[ωB97M-V/C-PCM//B3LYP-D4 with no outer waters and a literature proton hydration energy] acid dissociation [Ba(C4H5O6)(H2O)8]⁺ ⇌ [Ba(C4H4O6)(H2O)6] + 2 H2O + H⁺ in water, ligand, in any protonation state: L-tartrate (remark: the same calculation in ωB97M-V/SMD missed its lab check): pK_a at 25 °C = 1.9
[ωB97X-D3(BJ)] the gas-phase abstraction Cu(Me-amd) + CH3 → Cu(CH3NC(CH3)NCH2) + CH4, Me-amd: N,N'-dimethylacetamidinate: reaction entropy ΔSr (298 K, 1 bar) = -18.9 J/(mol K), zero-point energy difference (products minus reactants) = 8.1 kJ mol⁻¹
[r2SCAN+rVV10] amorphous SnO2, reaction Sn-O + HCl → Sn-Cl + H-O of one molecule with one Sn-O bond, at one 1.92 Å bond picked for a low transition state, with the attacked Sn bonded to 6 O, and the leaving O to 2 Sn at an angle of 140° to the bond, in the product (remark: a learned potential made the glass; other bonds change too; the molecule falls apart with no barrier; the attacked bond doesn't fully break): distance between the attacked Sn and the leaving O = 2.07 Å, internuclear distance r between the attacked tin and the chlorine of the attacking molecule = 2.45 Å, internuclear distance r from the transferred H to the Cl of the attacking molecule = 3.74 Å, r(leaving O···transferred H) = 0.98 Å
[harmonic transition-state theory on r2SCAN+rVV10//rev-vdW-DF2] elementary step *CH2CH → *C2H2 + *H on the Si/Ti-terminated (131) facet of TiSi2 (C54 structure, a < b < c) (remark: the same calculation in rev-vdW-DF2 missed its lab check on barriers): lg(k_fwd/s⁻¹) at 200 °C = 6.6, lg(k_fwd/s⁻¹) at 300 °C = 7.7, lg(k_fwd/s⁻¹) at 400 °C = 8.5, log10(k_rev/s⁻¹) at 300 °C, per site at unit coverages = 8.5
[DFT (r2SCAN)] MoC (space group #187), vacancy-mediated migration of Ni, on C's site, paired with a vacancy of C, rich limits set by the pure elements or spontaneous vacancies, ignoring other compounds (remark: this method missed its lab check; diffusion in real samples may be far faster): Mo-rich activation energy for diffusion via equilibrium vacancies = 3.41 eV, C-rich activation energy for diffusion via equilibrium vacancies = 3.83 eV
[HSE06-D3(BJ)//r2SCAN+rVV10] beta-Si3N4 (0001) surface, 6.0 NH2/nm² + 6.0 NH/nm², reaction N-H* + Ni(iPr-amd)2 → N-Ni(iPr-amd)* + HiPr-amd (first ligand exchange; iPr-amd = N,N'-diisopropylacetamidinato), 1.50 nm² cell (remark: not checked against measurements): E_ads before reaction (negative = bound) = -0.96 eV, energy of the separated products relative to the separated reactants = 0.69 eV, overall reaction energy at the best site found, separated reactants to separated products = -0.10 eV, E_rxn with the gaseous product still adsorbed, relative to the separated reactants = -0.54 eV, energy required to desorb the gaseous product = 1.23 eV
[harmonic transition-state theory on optB88-vdW//rev-vdW-DF2] SiHCl3* → SiCl3* + H* on the Si-terminated tetragonal WSi2(112) surface with 4.8 CH3/nm² preadsorbed, 1.24 nm² cell (remark: the same calculation in rev-vdW-DF2 missed its lab check on clean surfaces' barriers; the layer rearranges into a higher form than its reference, and a lower one may exist; may be too fast, as any rise to the separated fragments isn't counted): lg(k_fwd/s⁻¹) at 200 °C = -3.3, lg(k_fwd/s⁻¹) at 300 °C = -0.6, lg(k_fwd/s⁻¹) at 400 °C = 1.3, common logarithm of the reaction probability per surface collision from the gas phase at 300 °C, layer blocking not included = -13.6
[HSE06 ΔSCF] overlayer of Al2O3 on (001)-oriented In0.5Ga0.5As terminated by arsenic atoms, O atom (bonded to 3 Al at 1.76 to 1.87 Å; 3.2 Å from the defect's centre; 5.0 Å into the amorphous Al2O3 from the interface) at an O vacancy (charge 0; 2.8 Å into the amorphous Al2O3 from the interface) in a stack (remark: atoms' shifts narrowly missed their lab check; one small model of the interface; the alloy is an ordered stand-in; not converged with the cell's size): O 1s BE shift (reference: mean peak position inside the amorphous Al2O3, defect absent) = -0.46 eV
[G0W0@ωB97X-D3(BJ)//ωB97X-D3(BJ)] gaseous Ga(AsH3), name: (arsine)gallium (remark: not checked against measurements): vertical ionization energy from occupied level 7 (counted from the HOMO, degenerate levels as one) = 13.7 eV, vertical ionization energy from occupied level 8 (counted from the HOMO, degenerate levels as one) = 21.1 eV, vertical ionization energy from occupied level 9 (counted from the HOMO, degenerate levels as one) = 25.5 eV
[PBEsol on HSE06 geometries] wurtzite AlN (space group P63mc), Si on Al's site next to Ti on Al's site, charge +1, spin 1/2, about C1 symmetry, nucleus: Al with 4 N at 1.88 to 1.90 Å, 3.02 Å from the atom with the most spin (remark: the isotropic part lacks core polarization): isotropic hyperfine parameter a for ²⁷Al = 19.9 MHz, b(²⁷Al) = (A∥ − A_iso)/2 = 0.58 MHz
[HSE06 (partly with r2SCAN force constants) + T-matrix and Boltzmann transport] AlAs, Ge substitutional on As (Ge_As), charge +1, 2 unpaired electrons, no free-carrier scattering, 1e20 defects/cm³ (remark: the same calculation in r2SCAN missed its lab check on dopants that give free carriers; the defect's scattering is probably a little low; leaves out scattering by the defect's spin or reorientation; rough, as its electronic state depends on the k-points): lattice thermal conductivity reduction at 300 K = 68 %, 1/κ_defective − 1/κ_pristine at 300 K = 22 m K/kW
[r2SCAN+rVV10] bare Cu2O(111), etch step COF2(g) → COF (on 1 Cu and 1 O) + F (on 2 Cu), with the surface's Cu-Cu formed, and Cu-Cu, Cu-Cu, Cu-O and Cu-O parted (COF2 breaking its C-F bond), 1.24 nm² cell (remark: the reference surface relaxed to a lower form; the saddle covers only a later part of the step; the surface is metastable, as it has a lower form): interatomic F-C distance in the activated complex (bond cleaved by the reaction) = 1.48 Å, lower bound on the barrier's imaginary frequency along the reaction coordinate at the transition state = 78 cm^-1
[HSE06-D3(BJ)//r2SCAN+rVV10] (2×1)-reconstructed Ge(100) surface with each dimer atom capped by a single H, etch step (*Ge)2GeF2 + HF(g) + HF(g) → (*Ge)GeF3 + *GeH + HF(g) (HF breaking the Ge-Ge back bond, with a second HF as the proton's relay; once the site has reacted with 1 HF), 1.28 nm² cell (remark: not checked against measurements): energy of co-adsorption of both molecules prior to reaction (exothermic negative) = -0.81 eV, ΔE_rxn with reactants and products at infinite separation = 0.06 eV, energy of reaction from infinitely separated reactants to surface-bound products prior to desorption = -0.16 eV, E_des of the gaseous product = 0.22 eV
[DFT (r2SCAN)] LiF (space group #225), (111) facet, 16.1 Å slab, relaxed in the 1×1 cell, cut between atomic planes 1.15 Å apart, with Li outermost on one side and F on the other (remark: a lower structure may be missing; may depend on the slab's thickness): work function (on the side cut with Li outermost) = 4.37 eV, work function (on the side cut with F outermost) = 11.10 eV
[r2SCAN+rVV10//rev-vdW-DF2] reaction Ti(NH2)Cp2* → Ti(NH2)(Cp)* + (Cp)* on N/Ti-terminated TiN(100) (remark: the same calculation in rev-vdW-DF2 missed its lab check): activation energy from the adsorbed reactant = 0.15 eV
[HSE06 ΔSCF on r2SCAN+rVV10 geometries] bare hexagonal La2O3(0001), Si atom (in H2ISi; bonded to 2 H and I, and to O of the surface) of reacted SiH2I2 (split into H2ISi (on La and O) and I (on La)), coverage 0.83 per nm² (remark: not checked against measurements; other products may be lower; a little less sure, as it converged slowly): Si 2p3/2 core-level shift (CLS) referenced to Si with 2 H and 2 I neighbors in the free SiH2I2 molecule = -1.63 eV